Simulation summary

Crystal; Case; Method; Remark; Oxygen-17 quadrupolar coupling C_Q [MHz]
amorphous-phase InGaZnO4; "O atom (bonded to 1 In and 2 Ga; 2.56 Å from the defect) at an O vacancy holding one H (charge +1; as H on metal; the missing O was bonded to 3 In and 1 Ga; nearest metals In at 2.2 Å, Ga at 2.3 Å, In at 2.3 Å, In at 2.7 Å and Ga at 3.6 Å)"; HSE06 on r²SCAN geometries; "such values missed their lab check; a learned potential made the glass"; 5.43